{"compound": "Al₂Cr₂Te₅(0001) surface", "space_group": "P6₃/mmc", "method": "r2SCAN+rVV10", "surface energy σ [J/m²]": 0.1}